Simulation summary

When a (001)-oriented surface of valentinite (antimony sesquioxide) (10.8 Å thick layer) is calculated with r²SCAN, the valence band maximum below the vacuum level is 5.37 eV. We ran LDA on an isolated sheet of BiHO₆Se₂ (Cc) (N = 2 layers) (remark: doubtful) and found that its valence band maximum below the vacuum level is 6.21 eV. When a (11-20)-oriented surface of MnO₆SrTe (P312) (5.1 Å thick layer) is calculated with r2SCAN+rVV10, the valence band maximum below the vacuum level is 6.44 eV. We ran HSE06 on a (100)-oriented surface of Hg₄S₅Zn (I-4m2) (6.1 Å thick layer) and found that its valence band maximum below the vacuum level is 6.05 eV. We ran MS-PBEl on a (010)-oriented surface of O₄RhSb (P2₁/c) (6.9 Å thick layer) and found that its valence band maximum below the vacuum level is 6.26 eV. We ran r²SCAN on a (11-20)-oriented surface of Hg₂Te₃Zn (P3m1) (6.7 Å thick layer) and found that its valence band maximum below the vacuum level is 5.23 eV. We ran HSE06 on a (11-20)-oriented surface of Al₃AsGaSb₃ (P3m1) (4.3 Å thick layer) and found that its valence band maximum below the vacuum level is 5.77 eV. When a (010)-oriented surface of Al₅As₃Sb₂ (Cm) (6.2 Å thick layer) is calculated with PBEsol+D3, the valence band maximum below the vacuum level is 5.10 eV. When a (010)-oriented surface of CdRbSe₂Tl (C2/m) (6.6 Å thick layer) is calculated with HSE06, the valence band maximum below the vacuum level is 4.42 eV. When a sheet of Bi2S2Te (R-3m) (3 layers) is calculated with r2SCAN+rVV10, the valence band maximum below the vacuum level is 6.37 eV. We ran r2SCAN+D3(BJ) on a (100)-oriented surface of α-sodium monouranate (8.5 Å thick layer) and found that its valence band maximum below the vacuum level is 6.00 eV. When a (010)-oriented surface of Al₂As₃B (Imm2) (5.7 Å thick layer) is calculated with HSE06, the valence band maximum below the vacuum level is 4.92 eV. When an isolated sheet of PtS₆SnV (Cm) (1-layer slab) is calculated with PBEsol (remark: doubtful), the valence band maximum below the vacuum level is 6.03 eV. When a (11-20)-oriented surface of Br₆GeSbTl (P312) (10.7 Å thick layer) is calculated with N12, the valence band maximum below the vacuum level is 6.09 eV. We ran r2SCAN+rVV10 on a (11-20)-oriented surface of CaAl2Si2-type As₂BaMg₂ (6.7 Å thick layer) and found that its valence band maximum below the vacuum level is 3.96 eV. When a (001)-oriented surface of AlF₅V (Immm) (3.8 Å thick layer) is calculated with HSEsol, the valence band maximum below the vacuum level is 8.93 eV. We ran r²SCAN on a (110)-oriented surface of Ag₂GeS₂Se (Cmc2₁) (12.0 Å thick layer) and found that its valence band maximum below the vacuum level is 5.89 eV. We ran r²SCAN on the (11-20) surface of Cd4ZnSe5 (R3m) (8.5 Å film) and found that its valence band maximum below the vacuum level is 6.01 eV. When a (010)-oriented surface of HgPb₅Te₆ (C2/m) (20.3 Å thick layer) is calculated with r²SCAN, the valence band maximum below the vacuum level is 4.71 eV. When an isolated sheet of scandium(III) iodide (R-3) (N = 2 layers) is calculated with r2SCAN+D3(BJ), the valence band maximum below the vacuum level is 6.51 eV. When a (11-20)-oriented surface of B4 magnesium monosulfide (10.1 Å thick layer) is calculated with HSEsol, the valence band maximum below the vacuum level is 7.16 eV. When an isolated sheet of ε-indium(II) selenide (P-6m2) (1-layer slab) is calculated with PBEsol+D3(BJ), the valence band maximum below the vacuum level is 5.97 eV. We ran r²SCAN on an isolated sheet of STeW (Pmma) (1-layer slab) and found that its valence band maximum below the vacuum level is 5.11 eV. When the (010) surface of PbSnS2 (C2/m) (12.3 Å film) is calculated with r2SCAN+SOC (remark: doubtful: the cells may differ in a second way, such as a distortion that only some of them made, so their differences needn't come from the stated change), the valence band maximum below the vacuum level is 4.60 eV.